Computed values

When decomposition of W(CH$_3$)$_6$* to W(CH$_3$)$_5$* + CH$_3$* on t-WSi$_2$(112) with Si termination and a precoverage of 7.2 H/nm² (1.24 nm² surface supercell) is calculated with r2SCAN+rVV10//rev-vdW-DF2 (remark: the same calculation in rev-vdW-DF2 missed its lab check on clean surfaces' barriers), the forward activation barrier from the adsorbed reactant is 0.81 eV and the change in transition-state energy from the clean surface, with both energies relative to the gas is 0.68 eV.
When the reaction CH3OH* → CH3* + OH* on Si/Ti-terminated Ti5Si3(0001) is calculated with rev-vdW-DF2 (remark: this method missed its lab check; the program warned about an electronic state), the forward activation barrier from the adsorbed reactant is 0.70 eV and the E$_{TS}$ − E(gas-phase reactant) is -0.38 eV.
When the reaction COH* → OH* + C* on Al-terminated Ni2Al3(10-11) is calculated with rev-vdW-DF2 (remark: this method missed its lab check), the forward activation barrier from the adsorbed reactant is 0.12 eV.
When the reaction AlH(CH3)2* → AlH(CH3)* + CH3* on Al-terminated RuAl(100) precovered with 1.9 chd per nm² (1.61 nm² cell, chd: 1,3-cyclohexadiene) is calculated with optB88-vdW//rev-vdW-DF2 (remark: the same calculation in rev-vdW-DF2 missed its lab check on clean surfaces' barriers), the forward activation barrier from the adsorbed reactant is 0.96 eV, the transition-state energy relative to the separately adsorbed products is 0.59 eV and the E$_{TS}$ − E(gas-phase reactant) is -1.11 eV.